Computed values

Q: What does r²SCAN give for SrInPuO6 (P-31c)?
A: The mh* (ab plane) is 12 m_0 and the hole effective mass along [001] is 3.6 m_0.

Task: estimate the r2SCAN+U+rVV10 result for CaPbVCl6 (P-31c).
Answer: mh* (ab plane) 22 m_0

Q: What does r2SCAN+rVV10 give for C16H15N2O3P (P-1)?
A: The m*h (11° off [10−1]) is 8.7 m_0, the hole effective mass at 8° from the normal to the ac plane is 17 m_0 and the m*h (23° off [101]) is 33 m_0.

Q: What does r2SCAN+U give for YUSi2O8 (I-4m2)?
A: The mh* (ab plane) is 36 m_0 and the hole effective mass along [001] is 28 m_0.

Task: estimate the r2SCAN+rVV10 result for RbKEu2Bi2 (P4mm).
Answer: mh* (ab plane) 36 m_0

Q: What does r2SCAN+rVV10 give for C13H11AgClN3 (P-1)?
A: The m*h (4° off [110]) is 4.8 m_0, the m*h (19° off [1−10]) is 14 m_0 and the hole effective mass at 13° from the c* axis is 30 m_0.

Task: estimate the r2SCAN+rVV10 result for RbCl4F (C2/c).
Answer: hole effective mass at 12 degrees from the direction perpendicular to the bc plane 2.4 m_0 and mh* perpendicular to that direction 11 m_0

Q: What does r2SCAN+rVV10 give for CaAtCl (C2/m)?
A: The m*h,b is 0.37 m_0, the hole effective mass at 7° from the c* axis is 7.2 m_0 and the hole effective mass at 7° from the a axis is 32 m_0.

Task: estimate the r²SCAN result for Rb2In2SnO6 (C2/m).
Answer: m*h,b 1.8 m_0, hole effective mass at 8° from the a axis 6.7 m_0 and hole effective mass at 8° from the c* axis 22 m_0

Task: estimate the r2SCAN+U result for Ca3Fe6Sn2O16 (Pm).
Answer: m*h,b 0.82 m_0

Task: estimate the r²SCAN result for LaCu(SO4)2 (P-3m1).
Answer: mh* (ab plane) 33 m_0

Q: What does r2SCAN+U+rVV10 give for KTlNiCl6 (P-31c)?
A: The mh* (ab plane) is 5.5 m_0.

Task: estimate the r2SCAN+U result for TlV(SO4)2 (R-3).
Answer: mh* (ab plane) 4.2 m_0

Task: estimate the r²SCAN result for YPS (Pnma).
Answer: hole mass along the a-axis 0.99 m_0, m*h,b 1.1 m_0 and hole effective mass along [001] 1.6 m_0

Task: estimate the r²SCAN result for Sn2Nb2O7 (C2/m).
Answer: hole effective mass at 9° from the c* axis 0.50 m_0, m*h,b 0.62 m_0 and hole effective mass at 9° from the a axis 6.1 m_0

Q: What does r2SCAN+U give for Ba2Ni(BO3)2 (C2/m)?
A: The m*h,b is 1.3 m_0, the hole effective mass at 4° from the a axis is 1.8 m_0 and the hole effective mass at 4° from the c* axis is 10 m_0.

Task: estimate the r²SCAN result for RbK3Cd2H8 (P-3m1).
Answer: mh* (ab plane) 3.9 m_0 and hole effective mass along [001] 3.2 m_0

Task: estimate the r2SCAN+rVV10 result for Sr5Sn2As6 (Pbam).
Answer: hole effective mass along [001] 0.18 m_0, m*h,b 1.7 m_0 and hole mass along the a-axis 4.5 m_0

Task: estimate the r²SCAN result for RbTlSbF5 (Cmcm).
Answer: m*h,b 3.0 m_0, hole effective mass along [001] 5.1 m_0 and hole mass along the a-axis 5.6 m_0

Task: estimate the r2SCAN+rVV10 result for C17H18BrO2P (P-1).
Answer: mh at 12° to [001] 7.7 m_0 and hole effective mass at 9 degrees from the direction perpendicular to the bc plane 15 m_0

Task: estimate the r²SCAN result for hafnium zirconate (Cmmm).
Answer: hole mass along the a-axis 1.9 m_0, m*h,b 2.0 m_0 and hole effective mass along [001] 2.2 m_0

Q: What does r2SCAN+rVV10 give for CsDyZnS3 (Cmcm)?
A: The hole mass along the a-axis is 0.36 m_0, the hole effective mass along [001] is 3.0 m_0 and the m*h,b is 6.5 m_0.

Q: What does r²SCAN give for Eu3P3N7 (P2/c)?
A: The hole mass along the a-axis is 13 m_0.

Task: estimate the r2SCAN+rVV10 result for Cs3Sc3TiS8 (R-3m).
Answer: mh* (ab plane) 0.47 m_0 and hole effective mass along [001] 18 m_0